Calculated properties

According to r2SCAN, ZnBaOS [#63] has a frequency of the highest phonon mode of 634 cm⁻¹, a highest long-wavelength LO phonon frequency ω_LO of 634 cm⁻¹, a ⟨ω_ph⟩ of 205 cm⁻¹, an equivalent Debye temperature for the first phonon frequency moment of 394 K, a maximum phonon gap of 123 cm⁻¹ and a zero-point vibrational energy (ZPVE) of 38.2 meV per atom. At the r2SCAN level, MnRb3H5 [#140] shows a frequency of the highest phonon mode of 1413 cm⁻¹, a highest long-wavelength LO phonon frequency ω_LO of 1408 cm⁻¹, a ⟨ω_ph⟩ of 433 cm⁻¹, an equivalent Debye temperature for the first phonon frequency moment of 831 K, a maximum phonon gap of 631 cm⁻¹ and a zero-point vibrational energy (ZPVE) of 80.6 meV per atom.